Computed values

[r2SCAN ΔSCF] alpha-quartz SiO2 [P3221], Sn on Si's site next to interstitial O, charge -2, atom: O with 2 Si at 1.81 to 1.90 Å, 1 Sn at 2.04 Å and 1 O at 2.25 Å, part of the defect (remark: such values missed their lab check): O 1s core-electron binding energy shift (ΔCEBE) relative to the pristine lattice = -3.80 eV, initial-state contribution to the O 1s core-level shift relative to the perfect crystal = -2.93 eV, screening contribution to the O 1s binding-energy shift with respect to the pristine crystal = -0.87 eV
[r2SCAN-D4//ωB97X-D3(BJ)] gas-phase dissociative electron attachment e⁻ + Cu(CO)2 → Cu(CO)⁻ (as loosely held pieces) + CO (remark: not checked against measurements; a ground state's spin is unsure): thermodynamic threshold energy at 0 K = 1.16 eV